Computed values

When the reaction Ru(EtCp)(dmpd)* → Ru(cyclo[C(CHCH3)CHCHCHCH])(dmpd)* + H* on Ru(0001) precovered with 3.8 NH per nm² (1.59 nm² cell, dmpd: 2,4-dimethylpentadienyl) is calculated with RPBE//rev-vdW-DF2 (remark: the reactant is unbound in this method, so this means little), the energy barrier for the surface reaction from the adsorbed initial state is 0.91 eV. When breakdown of Mo(CH<sub>3</sub>)Cl<sub>2</sub> already adsorbed on molybdenum (110) into MoCl<sub>2</sub>* and CH<sub>3</sub>* is calculated with rev-vdW-DF2 (remark: this method missed its lab check), the energy barrier for the surface reaction from the adsorbed initial state is 0.03 eV. When the surface reaction AlHCl_ads → AlCl_ads + H_ads on single-crystal Ni(111) is calculated with RPBE//rev-vdW-DF2 (remark: the saddle is mainly another motion than the bond's breaking), the energy barrier for the surface reaction from the adsorbed initial state is 0.08 eV. We ran optB88-vdW//rev-vdW-DF2 on the surface reaction CFO_ads → CO_ads + F_ads on single-crystal Rh(211) (remark: the same calculation in rev-vdW-DF2 missed its lab check; the saddle is mainly another motion than the bond's breaking) and found that its energy barrier for the surface reaction from the adsorbed initial state is 0.36 eV. When the decomposition of SiH<sub>2</sub>I* into SiHI* and H* over Si/Ti-terminated TiSi<sub>2</sub>(131) in the C54 phase (lattice constants ordered a < b < c) is calculated with rev-vdW-DF2 (remark: this method missed its lab check; the barrier may be too low, as DFT didn't follow the whole path), the energy barrier for the surface reaction from the adsorbed initial state is 0.56 eV. We ran RPBE//rev-vdW-DF2 on the reaction Hacac* → acac* + H* on Si-terminated CoSi2(111) (Hacac: acetylacetone (enol), acac: acetylacetonate) (remark: the reactant is unbound in this method, so this means little) and found that its energy barrier for the surface reaction from the adsorbed initial state is 0.21 eV. When the reaction CHC* → CH* + C* on Al/Sc-terminated Al3Sc(111) precovered with 13.8 Al per nm² (1.16 nm² cell) is calculated with optB88-vdW//rev-vdW-DF2 (remark: the same calculation in rev-vdW-DF2 missed its lab check on clean surfaces' barriers; the barrier may be too high, as the path starts above the reactants' lowest state), the energy barrier for the surface reaction from the adsorbed initial state is 0.91 eV, the activation barrier for the back reaction starting from separately adsorbed products is 1.93 eV and the TS energy shift, covered minus clean surface, gas-referenced is -0.25 eV. We ran RPBE//rev-vdW-DF2 on the surface reaction CH<sub>3</sub>Cl_ads → CH<sub>3</sub>_ads + Cl_ads on single-crystal Ir(111) (remark: a stray imaginary mode, so a lower structure may lie near; the program warned about an electronic state; the reactant is unbound in this method, so this means little) and found that its energy barrier for the surface reaction from the adsorbed initial state is 1.27 eV. We ran RPBE//rev-vdW-DF2 on the reaction Ir(EtCp)* → Ir* + (EtCp)* on Al/Ir-terminated IrAl(110) (remark: the barrier may be too low, as DFT didn't follow the whole path; a much lower path may exist; DFT didn't follow the whole path) and found that its energy barrier for the surface reaction from the adsorbed initial state is 2.79 eV. When the reaction CH2CH* → CH2* + CH* on Al/Co-terminated CoAl(110) is calculated with rev-vdW-DF2 (remark: this method missed its lab check), the energy barrier for the surface reaction from the adsorbed initial state is 1.25 eV. We ran RPBE//rev-vdW-DF2 on the formation of HCHO* and H* from adsorbed CH<sub>2</sub>OH on (010)-oriented ScSi with Sc/Si surface termination (Miller indices for c < a < b) and found that its energy barrier for the surface reaction from the adsorbed initial state is 0.76 eV. We ran optB88-vdW//rev-vdW-DF2 on the elementary step cyclo[C(CH<sub>3</sub>)(SiH)CHCHCHCH]* → cyclo[C(CH<sub>3</sub>)(Si)CHCHCHCH]* + H* over Si-terminated PtSi(011) (lattice parameters b < a < c) (remark: the same calculation in rev-vdW-DF2 missed its lab check) and found that its energy barrier for the surface reaction from the adsorbed initial state is 0.52 eV. When the reaction NH3* → NH2* + H* on Al/Ni-terminated NiAl(110) is calculated with r2SCAN+rVV10//rev-vdW-DF2 (remark: the same calculation in rev-vdW-DF2 missed its lab check), the energy barrier for the surface reaction from the adsorbed initial state is 1.20 eV and the apparent activation barrier, referenced to the gas-phase reactant is 0.22 eV. When BN* → B* + N* dissociation on Si-terminated RhSi(011) (MnP type, axes b < a < c) is calculated with rev-vdW-DF2 (remark: this method missed its lab check), the energy barrier for the surface reaction from the adsorbed initial state is 2.79 eV. When the reaction Rh(acac)(CO)* → Rh(acac)* + CO* on Al/Rh-terminated RhAl(110) (acac: acetylacetonate) is calculated with rev-vdW-DF2 (remark: this method missed its lab check; an earlier saddle may be higher), the energy barrier for the surface reaction from the adsorbed initial state is 0.46 eV. When *SiF<sub>2</sub>N(CH<sub>3</sub>)<sub>2</sub> → *SiFN(CH<sub>3</sub>)<sub>2</sub> + *F on NbSi<sub>2</sub>(10-12) (Si-terminated) is calculated with RPBE//rev-vdW-DF2, the energy barrier for the surface reaction from the adsorbed initial state is 1.16 eV. We ran rev-vdW-DF2 on the splitting of adsorbed CH<sub>4</sub> into adsorbed CH<sub>3</sub> and one hydrogen adatom on the silicon-terminated (210) face of HfSi (axis lengths b < c < a) (remark: this method missed its lab check) and found that its energy barrier for the surface reaction from the adsorbed initial state is 1.11 eV and its apparent activation barrier, referenced to the gas-phase reactant is 0.81 eV. We ran r2SCAN+rVV10//rev-vdW-DF2 on the reaction RuCp2* → Ru(Cp)* + (Cp)* on Ru/Si-terminated CsCl-type RuSi(110) (remark: the same calculation in rev-vdW-DF2 missed its lab check; the saddle is mainly another motion than the bond's breaking) and found that its energy barrier for the surface reaction from the adsorbed initial state is 2.26 eV and its apparent activation barrier, referenced to the gas-phase reactant is 1.52 eV. When the reaction HfCp(NH)* → HfCpN* + H* on Hf/N-terminated HfN(100) is calculated with r2SCAN+rVV10//rev-vdW-DF2 (remark: the same calculation in rev-vdW-DF2 missed its lab check; the program warned about an electronic state; the barrier may be too low, as DFT didn't follow the whole path), the energy barrier for the surface reaction from the adsorbed initial state is 1.03 eV. We ran optB88-vdW//rev-vdW-DF2 on H atom transfer from adsorbed CHCHCH to the Si-terminated (112) surface of tetragonal WSi<sub>2</sub>, leaving CHCHC* (remark: the same calculation in rev-vdW-DF2 missed its lab check) and found that its energy barrier for the surface reaction from the adsorbed initial state is 0.83 eV. We ran optB88-vdW//rev-vdW-DF2 on the surface reaction MoO<sub>2</sub>(NH<sub>2</sub>)Cl(ads) → MoO<sub>2</sub>(NH)Cl(ads) + H(ads) on the Mo/N-terminated (001) plane of β-Mo<sub>2</sub>N (remark: the same calculation in rev-vdW-DF2 missed its lab check) and found that its energy barrier for the surface reaction from the adsorbed initial state is 1.58 eV. When the reaction SiH2CH3* → SiHCH3* + H* on Si-terminated hexagonal MoSi2(10-11) is calculated with optB88-vdW//rev-vdW-DF2 (remark: the same calculation in rev-vdW-DF2 missed its lab check), the energy barrier for the surface reaction from the adsorbed initial state is 0.28 eV. When CH<sub>3</sub>CH<sub>2</sub>CH<sub>2</sub>CH<sub>2</sub>_ads → CH<sub>3</sub>CH<sub>2</sub>CH<sub>2</sub>CH_ads + H_ads on aluminum-terminated theta-phase CuAl<sub>2</sub>(001) is calculated with optB88-vdW//rev-vdW-DF2 (remark: the same calculation in rev-vdW-DF2 missed its lab check), the energy barrier for the surface reaction from the adsorbed initial state is 1.55 eV. We ran optB88-vdW//rev-vdW-DF2 on the reaction SiH2OC(CH3)(CHC(CH3)(O))* → acac* + SiH2* on Ni/Si-terminated NiSi(111) (acac: acetylacetonate) (remark: the same calculation in rev-vdW-DF2 missed its lab check; a lower path, on which other bonds change too, may exist) and found that its energy barrier for the surface reaction from the adsorbed initial state is 0.90 eV.